First-principles data

Fe3Ir8, (100) thin film, ~8 Å thick ({510} of the parent cubic lattice), outermost Ir replaced by Co | HSEsol (remark: doubtful) | electron work function 4.94 eV
HfZrCuSi4(001) surface (space group Cmcm, No. 63), film 9.1 angstroms in thickness | r²SCAN | near-Fermi-level density of states (DOS, window half-width ≈ 0.2 eV) 0.424 states/eV per atom
potarite (PdHg) (space group P4/mmm) | MACE-MPA-0 (machine-learned potential) | bulk modulus B 112 GPa
MgSc3Pd2(110) surface (space group P4/mmm, No. 123), film 4.7 angstroms in thickness | GGA-PBEsol | theoretical band-gap energy 0.00 eV
BiSBr (space group P21/m), sheet, 2 layers | HSE06+D3 | ionization potential (IP) 7.03 eV
Ta4NbVN6 (space group P-6, No. 174), neutral nitrogen vacancy (Vac_N), 36-atom simulation cell, with respect to the elemental phases | SevenNet-0 (machine-learned potential) | formation energy E_f 1.79 eV
Ti5Ir3 (space group P4/mmm), Ru substituting for Ir (site 2 of 2), 1 in 12 | r²SCAN | lattice parameter a 3.065 Å | c lattice constant 12.87 Å | avg. dopant–NN distance (8 neighbors) 2.668 Å | per-atom volume change ΔV/V0 -0.234 %
iron(II) pyrophosphate (space group P2_1/c, No. 14), neutral oxygen vacancy (VO) (site 1 of 4), 44-atom host supercell | GGA-PBEsol | net spin magnetic moment per cell 32 μ_B | maximum atom-resolved spin moment 3.522 μ_B
V2Se (space group P4/nmm, No. 129) | r2SCAN+D3(BJ) | near-Fermi-level density of states (DOS, window half-width ≈ 0.4 eV) 0.746 states/eV per atom
L12 TiPt3, magnesium replacing titanium (MgTi), 1/8 substitution | OFR2 (remark: doubtful: it includes the strain energy of another functional's geometry) | substitutional energy 0.10 eV
TaPt2Si3(010) surface (space group Pmc2_1, No. 26), film 9.3 angstroms in thickness | r2SCAN+SOC | theoretical band-gap energy 0.00 eV
Zr4Sb2AsP (space group P-3m1), (11-20) surface, 7.7 Å film | vdW-DF-C09 | electron work function 3.86 eV